Simulation summary

* reaction Me-amd* → CH3NC(CH3)NCH2* + H* on Al/Ni-terminated NiAl(110), Me-amd: N,N'-dimethylacetamidinate: r2SCAN+rVV10//rev-vdW-DF2 (remark: not checked against measurements) reaction energy (each species adsorbed separately) 0.05 eV
* amorphous MoO3 with 4.1 OH per nm² (a model of molybdenum's native oxide), carrying the product of O-H* + MoO2Cl2 → O-MoO2Cl* + HCl, reaction MoO2Cl* + H2 → MoHO2* + HCl, 1.46 nm² cell: rev-vdW-DF2//r2SCAN+rVV10 (remark: not checked against measurements; one patch of a glass that a learned potential made; the precursor's own reaction is doubtful) reaction energy (from the separated reactants to the adsorbed products) 0.95 eV, reaction energy (from the separated reactants to the separated products) 1.23 eV, reaction energy (from the separated reactants to the separated products, with the surface annealed) 1.09 eV, desorption energy of the gaseous product 0.27 eV
* GaAs(110), with one OH on each top Ga and one H on each top As, etch step *Ga + *AsH2 + HF(g) → *Ga-F + AsH3(g) (HF turning AsH2 into AsH3; once the site has reacted with 1 HF), 1.35 nm² cell: r2SCAN+rVV10 (remark: not checked against measurements; a surface atom is also pulled from its site; the surface is metastable, as it has a lower form) reaction energy (from the separated reactants to the separated products) -0.30 eV, reaction energy (from the separated reactants to the adsorbed products, before desorption) 0.03 eV
* H atom transfer from adsorbed CH3NH to the Al-terminated Al3Ta(110) surface, leaving CH3N*: r2SCAN+rVV10//rev-vdW-DF2 (remark: not checked against measurements) reaction energy (each species adsorbed separately) 0.41 eV
* the reaction Co(acac)* + H* → Co* + Hacac* on Si-terminated CoSi2(111), Hacac: acetylacetone (enol), acac: acetylacetonate: rev-vdW-DF2 (remark: this method puts whole depositions too far uphill) reaction energy (each species adsorbed separately) 0.39 eV
* CNH2(a) → NH2(a) + C(a) on a tetragonal WSi2(112) slab terminated by Si: rev-vdW-DF2 (remark: not checked against measurements; the surface itself rearranges) reaction energy (each species adsorbed separately) -0.51 eV
* elementary step Al(C2H5)F* + * → AlF* + C2H5* on Al-terminated RuAl(100): optB88-vdW//rev-vdW-DF2 (remark: this method puts whole depositions too far uphill) reaction energy (each species adsorbed separately) 0.32 eV
* hydroxylated monoclinic HfO2(-111), with 2.3 terminal OH and 2.3 bridging OH per nm², reaction O-H* + WF6 → O-WF5* + HF (first ligand exchange), 1.31 nm² cell: r2SCAN+rVV10 (remark: not checked against measurements) reaction energy (from the separated reactants to the separated products, at the best site found) -2.30 eV
* reaction MoO(Cp)* → Mo(Cp)* + O* on Mo(111): RPBE//rev-vdW-DF2 (remark: this method puts whole depositions too far uphill) reaction energy (each species adsorbed separately) -0.47 eV
* dissociation of adsorbed CH3NC to adsorbed CH3N and C on the Al termination of γ-TiAl(110): optB88-vdW//rev-vdW-DF2 (remark: not checked against measurements) reaction energy (each species adsorbed separately) -0.76 eV
* CH3C(CH)CHC(CH2)CH2* dissociation to CH3C(C)CHC(CH2)CH2* + H* at the (10-15) surface of ruthenium: r2SCAN+rVV10//rev-vdW-DF2 (remark: not checked against measurements) reaction energy (each species adsorbed separately) -0.80 eV
* the reaction CHCHCHCO* → CCHCHCO* + H* on Rh(111): r2SCAN+rVV10//rev-vdW-DF2 (remark: not checked against measurements; the slab's lower magnetic state isn't used) reaction energy (each species adsorbed separately) -0.36 eV